r²SCAN+rVV10 run on hydroxylated α-cristobalite SiO2(101) with 4.9 single silanols per nm², reaction O-HfI3* + NH3 → O-HfI2(NH2)* + HI (co-reactant's ligand exchange; following O-H* + HfI4 → O-HfI3* + HI; the grafted Hf is bonded to one O and one OH of the surface), surface cell area 1.63 nm² finished: lower bound on the imaginary vibrational wavenumber of the transition state = 334 1/cm